Simulation summary

compound  symmetry  method  ρ [g/cm^3]  E_hull (compound itself excluded from the hull) [meV atom⁻¹]  DOS(EF) [per eV per atom]
Nd₅InTe₄  I4/m, no. 87  r2SCAN+rVV10  6.96  -3  0.39